First-principles data

## cubic boron arsenide, C–C defect pair (C$_\text{As}$–C$_\text{As}$), net charge 0 e
r2SCAN results
remark: such values missed their lab check, which had only other elements; one k-point can split like atoms by about 0.3 eV
initial-state B 1s binding-energy shift from the perfect crystal (one atom 1.5 Å from the defect's centre): 0.86 eV
initial-state B 1s binding-energy shift from the perfect crystal (mean over 2 atoms 2.3 Å from the defect's centre): 0.07 eV
initial-state B 1s binding-energy shift from the perfect crystal (mean over 2 atoms 2.5 Å from the defect's centre): 0.15 eV
initial-state B 1s binding-energy shift from the perfect crystal (one atom 3.2 Å from the defect's centre): 0.08 eV
initial-state B 1s binding-energy shift from the perfect crystal (one atom 3.4 Å from the defect's centre): -0.30 eV
initial-state B 1s binding-energy shift from the perfect crystal (one atom 3.5 Å from the defect's centre): 0.44 eV